RPBE//r²SCAN+rVV10 gives the reaction Si2H6(g) + H* → SiH3* + SiH4(g) (exchange with a surface group; the molecule's Si atom gives one of its own H atoms to the leaving group, and takes the surface's) at a surface Si atom on H-covered Si(001)-2×1, strained by −1.5% in its plane (2.29 nm² cell) (remark: not checked against measurements) an E_a (relative to the adsorbed state) of 1.53 eV, an apparent activation energy (TS relative to the separated reactants) of 1.94 eV, an E_b,rev referenced to the adsorbed products of 1.85 eV and an effective energy barrier including the desorption step (largest climb from any state to any later state) of 1.94 eV.

RPBE//r²SCAN+rVV10 predicts that the reaction O-HfCl3* + OH → O-HfCl2(OH)* + Cl (ligand's substitution by a radical; following O-H* + HfCl4 → O-HfCl3* + HCl; the grafted Hf is bonded to one O and one OH of the surface) on α-cristobalite SiO2(101) with 4.9 Q3 silanols (single Si-OH) per nm² (1.63 nm² cell) (remark: not checked against measurements; a lower path may exist; an electron probably moves on adsorption; the saddle may be that of another motion; the surface has already gained unpaired spins) has an E_a (relative to the adsorbed state) of 0.55 eV and an effective energy barrier including the desorption step (largest climb from any state to any later state) of 0.59 eV.

rev-vdW-DF2//r²SCAN+rVV10 gives the reaction Si-H* + GaMe3 → Si-GaMe2* + CH4 (ligand exchange on a hydrogen-ended surface) on Si0.5Ge0.5(100)-(2×1), with one H on each dimer atom (1.22 nm² cell) (remark: not checked against measurements; one random arrangement of the alloy) an E_a (relative to the adsorbed state) of 1.02 eV, an apparent activation energy (TS relative to the separated reactants) of 0.59 eV, an E_b,rev referenced to the adsorbed products of 1.68 eV and an effective energy barrier including the desorption step (largest climb from any state to any later state) of 1.02 eV.

HSE06-D3(BJ)//r²SCAN+rVV10 predicts that the reaction N-H* + AlMe2(OiPr) → N-AlMe(OiPr)* + CH4 (AlMe2(OiPr) = isopropoxodimethylaluminium) on amorphous Si3N4 with 4.3 NH2 and 4.3 NH per nm² (1.16 nm² cell) (remark: r2SCAN+rVV10 missed its lab check on barriers; its edge-sharing tetrahedra may be unusually reactive; one patch of a glass that a learned potential made; the slab has a lower form) has an activation energy E_a referenced to the adsorbed state of 1.34 eV and an apparent barrier (transition state vs. separated reactants) of -0.77 eV.

rev-vdW-DF2//r²SCAN+rVV10 gives the reaction C4H10N* + H2O → BuNH2 + OH* at a full inhibitor layer of butylamine (bound by BuNH2 + OH* → C4H10N* + H2O; 4.2 per nm²) on a-HfO2 with an OH site density of 6.7 sites/nm² (1.19 nm² cell) (remark: r2SCAN+rVV10 missed its lab check on layers' densities and losses; a higher saddle may lie on the way; a lower path may exist; an unconfirmed saddle; one patch of a glass that a learned potential made) an activation energy E_a referenced to the adsorbed state of 0.92 eV and an apparent barrier (transition state vs. separated reactants) of 0.17 eV.

ωB97M-V//r²SCAN+rVV10 with a CCSD(T) cluster correction gives the reaction C2H5* → H* + C2H4(g) (β-hydride elimination; the group's β H atom goes to the C atom that bore the alkyl) at two neighbouring atoms of a step's edge (C-C2H5 and C-H) on bilayer-stepped 4H-SiC(0001), otherwise H-saturated (2.62 nm² cell) (remark: not checked against measurements; a lower path may exist) a barrier height of 3.76 eV and an E_b,rev referenced to the adsorbed products of 3.53 eV.